DFT results

r²SCAN+rVV10 gives Y-doped wurtzite Al0.75Sc0.25N with Y on 16.7% of cation sites ((0001) thin film under -1% biaxial strain, one quasirandom Al28Sc12Y8N48 supercell) (remark: this method missed its lab check) an electromechanical coupling factor kt² of 16.9 %. r²SCAN+rVV10 predicts that In-doped wurtzite Al0.83Sc0.17N with In on 16.7% of cation sites (zero external stress, random alloy modelled by one Al32Sc8In8N48 SQS) (remark: this method missed its lab check) has an electromechanical coupling factor kt² of 9.4 %. r²SCAN+rVV10 gives wurtzite AlN with Mg on 16.7% of the cation sites and Hf on 16.7% of the cation sites (stress-free, one quasi-random Al32Mg8Hf8N48 cell) (remark: this method missed its lab check) an electromechanical coupling factor kt² of 18.6 %. DFT-LDA gives wz-Al0.67Sc0.33N with Hf and compensating vacancies on 12.5% and 4.17% of the cation lattice sites, respectively (zero external stress, random alloy modelled by one Al24Sc16Hf6N48 SQS) (remark: the same calculation in r2SCAN+rVV10 missed its lab check; functionals disagree widely) an electromechanical coupling factor kt² of 40.0 %. DFT-LDA gives Mg-Hf co-doped wurtzite AlN with 8.33% Mg and 8.33% Hf on the cation sites ((0001) thin film under +3% biaxial strain, one quasirandom Al40Mg4Hf4N48 supercell) (remark: the same calculation in r2SCAN+rVV10 missed its lab check) an electromechanical coupling factor kt² of 30.0 %. r2SCAN meta-GGA gives wurtzite Al0.75Sc0.25N in which Be replaces 18.8% of the cations and 6.25% of the N sites are left vacant for charge compensation (zero external stress, random alloy modelled by one Al27Sc12Be9N45 SQS) (remark: the same calculation in r2SCAN+rVV10 missed its lab check) an electromechanical coupling factor kt² of 21.8 %. r²SCAN+rVV10 predicts that Sr-Zr co-doped wurtzite AlN with 25% Sr and 25% Zr on the cation sites (zero external stress, random alloy modelled by one Al24Sr12Zr12N48 SQS) (remark: this method missed its lab check) has an electromechanical coupling factor kt² of 16.7 %. DFT (PBEsol) predicts that wz-Al0.75Sc0.25N with Hf and compensating vacancies on 12.5% and 4.17% of the cation lattice sites, respectively (zero external stress, random alloy modelled by one Al28Sc12Hf6N48 SQS) (remark: the same calculation in r2SCAN+rVV10 missed its lab check) has an electromechanical coupling factor kt² of 29.8 %. DFT-LDA gives In-doped wurtzite AlN with In on 16.7% of cation sites (zero external stress, random alloy modelled by one Al40In8N48 SQS) (remark: the same calculation in r2SCAN+rVV10 missed its lab check) an electromechanical coupling factor kt² of 6.2 %. HSE06 hybrid DFT predicts that Gd-doped wurtzite Al0.83Sc0.17N with Gd on 4.17% of cation sites (zero external stress, random alloy modelled by one Al38Sc8Gd2N48 SQS) (remark: the same calculation in r2SCAN+rVV10 missed its lab check) has an electromechanical coupling factor kt² of 12.1 %. DFT (PBEsol) predicts that wurtzite AlN carrying Be on the cation sublattice at 2.08% site occupancy and O on the anion sublattice at 2.08% site occupancy (zero external stress, random alloy modelled by one Al47BeN47O SQS) (remark: the same calculation in r2SCAN+rVV10 missed its lab check) has an electromechanical coupling factor kt² of 7.8 %. DFT-LDA gives wurtzite GaN with Mg on 12.5% of the cation sites and Si on 12.5% of the cation sites (stress-free, one quasi-random Ga36Mg6Si6N48 cell) (remark: not checked against measurements) an electromechanical coupling factor kt² of 2.4 %.